Computed values

r2SCAN+rVV10 gives tungsten pentafluoride (WF5) (#15) (-1.2% biaxial strain in the (001) plane) an a-axis lattice constant of 9.244 angstrom, a cell length b of 4.866 angstrom, a unit cell dimension c of 7.537 angstrom, a volumetric mass density of 5.989 g cm⁻³, an average nearest-neighbour interatomic distance of 1.878 angstrom and a minimum first-shell coordination distance d_min of W of 1.857 angstrom.

r2SCAN gives ordered In0.6Ga0.4As0.8Sb0.2 (#160) (at 3 GPa) an a-axis lattice constant of 4.190 angstrom, a unit cell dimension c of 51.72 angstrom, a volumetric mass density of 5.735 g cm⁻³, an average nearest-neighbour interatomic distance of 2.520 angstrom, a minimum first-shell coordination distance d_min of In of 2.583 angstrom and a first-shell In bond distance (max.) of 2.776 angstrom.

r2SCAN gives ordered Ga0.2Al0.8P (#82) an a-axis lattice constant of 8.647 angstrom, a unit cell dimension c of 5.468 angstrom, a volumetric mass density of 2.701 g cm⁻³, an average nearest-neighbour interatomic distance of 2.367 angstrom, a minimum first-shell coordination distance d_min of Ga of 2.369 angstrom and a first-shell Ga bond distance (max.) of 2.369 angstrom.

r2SCAN gives SrBaNBr (#160) an a-axis lattice constant of 3.993 angstrom, a unit cell dimension c of 23.07 angstrom, a volumetric mass density of 4.986 g cm⁻³ and an average nearest-neighbour interatomic distance of 2.827 angstrom.

HSE06 gives In2Al4P3As3 (P3m1) (+1% biaxial strain in the (0001) plane) an a-axis lattice constant of 4.082 angstrom, a unit cell dimension c of 19.75 angstrom, a volumetric mass density of 3.818 g cm⁻³, an average nearest-neighbour interatomic distance of 2.441 angstrom, a minimum first-shell coordination distance d_min of Al of 2.359 angstrom and a first-shell Al bond distance (max.) of 2.486 angstrom.

r2SCAN+D3(BJ) predicts that PtZrSe2Te2 (#156) (-0.75% uniaxial strain along [11-20]) has an a-axis lattice constant of 3.868 angstrom, a unit cell dimension c of 11.93 angstrom, a volumetric mass density of 7.551 g cm⁻³, an average nearest-neighbour interatomic distance of 2.674 angstrom, a minimum first-shell coordination distance d_min of Se of 2.568 angstrom and a first-shell Se bond distance (max.) of 2.694 angstrom.

r2SCAN gives Pt8CuCo (#65) an a-axis lattice constant of 3.886 angstrom, a cell length b of 19.31 angstrom, a unit cell dimension c of 3.892 angstrom, a volumetric mass density of 19.14 g cm⁻³ and an average nearest-neighbour interatomic distance of 2.680 angstrom.

r2SCAN gives ordered Mg0.5Cd0.5S (#160) (+0.5% uniaxial strain along [0001]) an a-axis lattice constant of 4.074 angstrom, a unit cell dimension c of 20.07 angstrom, a volumetric mass density of 3.469 g cm⁻³, an average nearest-neighbour interatomic distance of 2.474 angstrom, a minimum first-shell coordination distance d_min of Mg of 2.446 angstrom and a first-shell Mg bond distance (max.) of 2.470 angstrom.

r2SCAN predicts that ordered Cd0.75Hg0.25SbAs (#160) has an a-axis lattice constant of 7.820 angstrom, a unit cell dimension c of 17.41 angstrom, a volumetric mass density of 7.155 g cm⁻³, an average nearest-neighbour interatomic distance of 2.825 angstrom, a minimum first-shell coordination distance d_min of Cd of 2.933 angstrom and a first-shell Cd bond distance (max.) of 3.232 angstrom.

r2SCAN gives WIn6O12 (#148) (-3% biaxial strain in the (0001) plane) an a-axis lattice constant of 9.232 angstrom, a unit cell dimension c of 9.211 angstrom, a volumetric mass density of 7.801 g cm⁻³, an average nearest-neighbour interatomic distance of 1.990 angstrom, a minimum first-shell coordination distance d_min of W of 1.918 angstrom and a first-shell W bond distance (max.) of 1.918 angstrom. Measurements on unstrained WIn6O12 (R-3) find a = 9.494, c = 8.952 Å.

r2SCAN predicts that ordered Cd0.25Zn0.75Te (#160) has an a-axis lattice constant of 4.394 angstrom, a unit cell dimension c of 43.31 angstrom, a volumetric mass density of 5.634 g cm⁻³ and an average nearest-neighbour interatomic distance of 2.666 angstrom.

r2SCAN gives Pb6S5Se (#12) an a-axis lattice constant of 7.358 angstrom, a cell length b of 12.75 angstrom, a unit cell dimension c of 7.359 angstrom, a volumetric mass density of 7.564 g cm⁻³, an average nearest-neighbour interatomic distance of 2.979 angstrom and a lattice angle β of the conventional cell of 109.5 degrees.

r2SCAN predicts that Sc3As2S (P-3m1) has an a-axis lattice constant of 3.815 angstrom, a unit cell dimension c of 9.331 angstrom, a volumetric mass density of 4.473 g cm⁻³ and an average nearest-neighbour interatomic distance of 2.689 angstrom.

r2SCAN predicts that AgPt7 (#225) has an a-axis lattice constant of 7.902 angstrom, a volumetric mass density of 19.83 g cm⁻³ and an average nearest-neighbour interatomic distance of 2.794 angstrom.

PBEsol predicts that CaRu2P2 (I4/mmm) has an a-axis lattice constant of 4.030 angstrom, a unit cell dimension c of 9.661 angstrom, a volumetric mass density of 6.436 g cm⁻³, an average nearest-neighbour interatomic distance of 2.479 angstrom and a mean Ca–neighbor distance (16 nearest neighbors) of 3.133 angstrom. Measurements on it find a = 4.046, c = 9.771 Å (ThCr2Si2 type).

HSE06 predicts that tetragonal barium peroxide (#139) (+1.5% uniaxial strain along [110]) has an a-axis lattice constant of 3.824 angstrom, a volumetric mass density of 5.624 g cm⁻³, an average nearest-neighbour interatomic distance of 1.874 angstrom, a minimum first-shell coordination distance d_min of O of 1.468 angstrom, a first-shell O bond distance (max.) of 1.468 angstrom and a mean lateral strain ε_lat of -0.358 %. In experiments on unstrained BaO2 (C11, I4/mmm), a = 3.806, c = 6.841 Å. In experiments on unstrained BaO2 (tetragonal, I4/mmm), the density is 5.43 g/cm³.

PBEsol gives vacancy-ordered double perovskite cesium hexachloroplatinate (#225) an a-axis lattice constant of 10.18 angstrom, a volumetric mass density of 4.240 g cm⁻³, an average nearest-neighbour interatomic distance of 2.609 angstrom, a minimum first-shell coordination distance d_min of Pt of 2.324 angstrom and a first-shell Pt bond distance (max.) of 2.324 angstrom. In the lab, Cs2PtCl6 (Fm-3m) shows a = 10.19 Å (cubic, powder X-ray diffraction) and a density of 4.197 g/cm³.

r2SCAN gives PbHgCu2S4 (#121) (at 4 GPa) an a-axis lattice constant of 5.526 angstrom, a unit cell dimension c of 11.02 angstrom, a volumetric mass density of 6.545 g cm⁻³, an average nearest-neighbour interatomic distance of 2.328 angstrom, a minimum first-shell coordination distance d_min of S of 2.257 angstrom and a first-shell S bond distance (max.) of 2.557 angstrom.

r2SCAN gives NbMoSi4 (C2/m) (at 6 GPa) an a-axis lattice constant of 8.561 angstrom, a cell length b of 3.194 angstrom, a unit cell dimension c of 6.431 angstrom, a volumetric mass density of 6.133 g cm⁻³, an average nearest-neighbour interatomic distance of 2.606 angstrom and a minimum first-shell coordination distance d_min of Nb of 2.644 angstrom.

r2SCAN predicts that W5Ta (#65) has an a-axis lattice constant of 4.508 angstrom, a cell length b of 9.564 angstrom, a unit cell dimension c of 4.503 angstrom, a volumetric mass density of 18.82 g cm⁻³ and an average nearest-neighbour interatomic distance of 2.749 angstrom.

HSE06 predicts that NbInF6 (#225) has an a-axis lattice constant of 9.423 angstrom, a volumetric mass density of 2.554 g cm⁻³ and an average nearest-neighbour interatomic distance of 2.012 angstrom.

PBEsol gives ordered SrMo0.5W0.5O3 (#2) an a-axis lattice constant of 5.596 angstrom, a cell length b of 5.596 angstrom, a unit cell dimension c of 5.597 angstrom, a volumetric mass density of 7.372 g cm⁻³ and an average nearest-neighbour interatomic distance of 2.125 angstrom.

r2SCAN gives omega-phase titanium an a-axis lattice constant of 4.568 angstrom, a unit cell dimension c of 2.825 angstrom, a volumetric mass density of 4.671 g cm⁻³ and an average nearest-neighbour interatomic distance of 2.700 angstrom. Experimentally, Ti (P6/mmm) has a = 4.625, c = 2.813 Å (ω, hexagonal, 298 K). Experimentally, Ti (P63/mmc) has a density of 4.5 g/cm³ (298 K).

r2SCAN+D3(BJ) gives HSbS2 (C2/m) an a-axis lattice constant of 14.58 angstrom, a cell length b of 3.898 angstrom, a unit cell dimension c of 5.934 angstrom, a volumetric mass density of 3.700 g cm⁻³, an average nearest-neighbour interatomic distance of 1.885 angstrom and a lattice angle β of the conventional cell of 95.87 degrees.